Calculated properties

A (01-12) slab of Sn2Ni2TiSc (space group R3m, No. 160) (outermost layer ScTi, subsurface 2 Ni) was studied in r2SCAN meta-GGA, where its electron work function equals 3.18 eV.

A (001) slab of Pt3B (space group Imm2, No. 44) (outermost layer B, subsurface 3 Pt) was studied in r2SCAN meta-GGA, where its electron work function equals 5.50 eV.

Within r2SCAN meta-GGA, a (110) slab of V6SiSb (space group Pm-3, No. 200) (outermost layer half a plane of V, subsurface V) is found to have an electron work function of 3.93 eV.

A (10-10) slab of B35 FeGe (outermost layer FeGe, subsurface Ge) was studied in r2SCAN meta-GGA, where its electron work function equals 4.47 eV.

Within r2SCAN meta-GGA, a (111) slab of B2 ZnAu (space group Pm-3m, No. 221) (outermost layer Au, subsurface Zn) is found to have an electron work function of 4.59 eV.

Within r2SCAN meta-GGA, a (001) slab of PtBaSi3 (space group I4mm, No. 107) (outermost layer Pt, subsurface 2 Si) is found to have an electron work function of 4.96 eV.

Within r2SCAN meta-GGA, a (103) slab of ScLaSi (space group I4/mmm, No. 139) (outermost layer Si, subsurface La) is found to have an electron work function of 3.76 eV.

Within r2SCAN meta-GGA, a (100) slab of Co2FeGe2 (space group Pmma, No. 51) (outermost layer Fe (out of FeCo), subsurface CoGe2) is found to have an electron work function of 3.97 eV.

The (201) surface of TaMo2B2 (space group P4/mbm) (ending in B over Mo) was studied in r2SCAN meta-GGA, where its electron work function equals 4.53 eV.

Within r2SCAN meta-GGA, a (100) slab of Ir5Mn (space group P2/m, No. 10) (outermost layer Mn, subsurface Ir) is found to have an electron work function of 4.53 eV.

Within r2SCAN meta-GGA, a (10-11) slab of Nb2CAs MAX phase (outermost layer As, subsurface Nb and C) is found to have an electron work function of 4.40 eV.

Within r2SCAN meta-GGA, a (0001) slab of BiTi (space group P63/mmc, No. 194) (outermost layer half a plane of Bi, subsurface Ti) is found to have an electron work function of 4.55 eV.